crystal	symmetry	system	method	lattice thermal conductivity within one 100 nm grain (a) [W/(m K)]	lattice thermal conductivity within one 100 nm grain (b) [W/(m K)]	lattice thermal conductivity within one 100 nm grain (c) [W/(m K)]
trigonal YCoTeO₆	P3̄1c	at 300 kelvin	r2SCAN+U	9.4	9.4	6.5
hexagonal Ce₃AgSiS₇	P6₃	at 600 kelvin	r2SCAN meta-GGA	0.68	0.68	1.4
tetragonal MgCr₅S₈	I4̄m2	at 600 kelvin	r2SCAN meta-GGA	3.9	3.9	3.0
orthorhombic Ga₃PSe₃	Pmn2₁	at 300 kelvin	r2SCAN meta-GGA	8.0	2.0	3.1
CaZn2WN4	Pmn21	at 300 K	r2SCAN meta-GGA	6.4	4.1	5.7
MnInO3	P63cm	at 300 K	r2SCAN+U	3.6	3.6	4.7
Sr2Ca(BO3)2	C2/m	at 600 K	r2SCAN meta-GGA	1.8	1.4	1.4
double perovskite Sr₂DyRuO₆	-	at 300 kelvin	r2SCAN meta-GGA	2.3	2.3	2.4
orthorhombic SrAl₂S₄ (strontium thioaluminate)	Cccm	at 300 kelvin	r2SCAN meta-GGA	6.4	1.8	1.6
monoclinic CaSc₂Te₄	P2/m	at 600 kelvin	r2SCAN+rVV10	1.9	2.4	1.3
orthorhombic Na₃Ca₂TaO₆	Fddd	at 300 kelvin	r2SCAN meta-GGA	3.3	3.0	2.7
orthorhombic La₃ScS₆	Pnnm	at 600 kelvin	r2SCAN meta-GGA	0.76	0.74	1.6